Computed values

LaZn₄ on a Ge(111) substrate
functional: DFT (r2SCAN)
interface energy: 0.32 J/m²

TaB₂ on an In₂AsP(110) substrate
functional: DFT (r2SCAN)
interface energy: 1.11 J/m²

Re on a ZnS(001) substrate
functional: DFT (r2SCAN)
interface energy: 1.68 J/m²

PdGe on InAlAs2(001)
functional: DFT (r2SCAN)
interface energy: 0.79 J/m²

ScNiGa₂ on a BAs(001) substrate
functional: DFT (r2SCAN)
interface energy: 0.70 J/m²

NiGe on a BeTe(001) substrate
functional: DFT (r2SCAN)
interface energy: 1.20 J/m²

Mo₂C on a c-BN(110) substrate
functional: DFT (r2SCAN)
interface energy: 4.10 J/m²

Hf₂Si on a Si(110) substrate, with Ti segregation
functional: DFT (r2SCAN)
interface energy: 0.69 J/m²